- LaY2Ni2Au2 [P-1, #2]: MACE-MPA-0 (machine-learned potential) polycrystalline transverse sound velocity 1.633 km s⁻¹, Debye temperature from elastic constants 193.9 K
- FrCsAu6Se4 [C2/m, #12]: PBEsol polycrystalline transverse sound velocity 0.829 km s⁻¹, Debye temperature from elastic constants 88.75 K
- La3Pt4Zn2Cd2 [Imm2, #44]: PET-OMAD-S (machine-learned potential) polycrystalline transverse sound velocity 1.258 km s⁻¹, Debye temperature from elastic constants 153.2 K
- Li4ScIn3Te8 [C2/m]: PET-OMAD-S (machine-learned potential) polycrystalline transverse sound velocity 1.595 km s⁻¹, Debye temperature from elastic constants 179.6 K
- Sr2YScAg2S2Se4 [C2/m, #12]: r2SCAN polycrystalline transverse sound velocity 2.365 km s⁻¹, Debye temperature from elastic constants 272.2 K
- Cs2Rb2RhO4 [Cm, #8]: MACE-MPA-0 (machine-learned potential) polycrystalline transverse sound velocity 1.508 km s⁻¹, Debye temperature from elastic constants 173.7 K
- BaCaCdAs2 [Cmc2_1, #36]: PBEsol polycrystalline transverse sound velocity 2.334 km s⁻¹, Debye temperature from elastic constants 255.6 K
- Ca2AuGa [Amm2]: PBEsol polycrystalline transverse sound velocity 1.704 km s⁻¹, Debye temperature from elastic constants 194.6 K